Calculated properties

Within HSE06-D3(BJ)//r²SCAN+rVV10, the reaction Ge2H6(g) → Ge2H5* + H* (dissociative adsorption) at neighbouring atoms of two dimers in one row (bare Si and bare Si) on hydrogen-passivated (2×1) reconstruction of the silicon (001) surface, outside the reaction site (2.36 nm² supercell) (remark: r2SCAN+rVV10 missed its lab check on barriers; the saddle may be that of another motion) is found to have a barrier height referenced to the adsorbed state of 0.15 eV, an E_TS relative to separated reactants of -0.51 eV, a reverse barrier height E_b,rev of 2.41 eV and an overall kinetic barrier (largest cumulative energy climb between any state and a later one) of 0.15 eV.